DFT results

Within r2SCAN, cubic YCu [Pm-3m, #221] is found to have a net magnetization of 0.00 Bohr magnetons per atom.